{"compound": "amorphous SiO₂ with a surface OH density of 4.1 nm⁻²", "system": "C atom (in C8H18MoN2; bonded to 3 H and C; one of 6 alike) of the adsorbed product of the step O-H* + O-Mo(NtBu)2(NMe2)* → (O)2Mo(NtBu)2* + HNMe2 (earlier: Mo(NtBu)2(NMe2)2 binds at O-H and loses NMe2 as HNMe2), coverage 0.69 per nm²", "method": "HSE06 ΔSCF on r²SCAN+rVV10 geometries", "remark": "not checked against measurements; one small patch, and a learned potential made the glass; the surface is metastable, as it has a lower form; the product may have lower forms", "core-level C 1s binding-energy shift (relative to C bonded to 3 H and C in gaseous Mo(NtBu)2(NMe2)2) [eV]": 0.12}